Simulation summary

When Rh3CuTi4 (space group P4/mmm) is calculated with DFT (r2SCAN), the DOS near EF (about ±0.2 eV) is 1.015 states/eV per atom.
When ordered Ba0.5Ca0.5 (space group P-3m1) is calculated with WC, the DOS near EF (about ±0.2 eV) is 1.494 states/eV per atom.
We ran r2SCAN+rVV10 on VSe (space group P-6m2) and found that its DOS near EF (about ±0.2 eV) is 0.852 states/eV per atom and its average vF is 3.063 10⁵ m/s.
When Pb2CaBiBr2Cl (space group P4/mmm) is calculated with DFT (PBEsol), the DOS near EF (about ±0.2 eV) is 0.186 states/eV per atom, the modulus of rigidity (Hill average) is 11.74 GPa, the Young's modulus E in the Hill approximation is 31.51 GPa, the elastic constant C11 is 71.01 GPa, the elastic constant C12 is 17.21 GPa and the elastic constant C13 is 12.30 GPa.
We ran DFT (r2SCAN) on Pd3Ag (space group Pm-3m) (ε_biax = -2.25% in the (001) plane) and found that its DOS near EF (about ±0.2 eV) is 0.982 states/eV per atom and its mean in-plane stress σ∥ (positive = tensile) is -4.006 GPa.
When IrO2 (space group P42/mnm) (-1.2% biaxial strain in the (110) plane) is calculated with DFT (PBEsol), the DOS near EF (about ±0.2 eV) is 0.462 states/eV per atom, the intraband plasma frequency ωp (isotropic average) is 3.953 eV, the direction-averaged ρλ is 11.95 10⁻¹⁶ Ω m², the strain energy is 7.296 meV/atom and the mean in-plane stress σ∥ (positive = tensile) is -9.436 GPa.
We ran DFT (PBEsol) on 211 MAX phase Ta2AlC and found that its DOS near EF (about ±0.2 eV) is 0.339 states/eV per atom.
We ran WC on MgCaScIn (space group F-43m) and found that its DOS near EF (about ±0.2 eV) is 0.678 states/eV per atom and its average vF is 2.928 10⁵ m/s.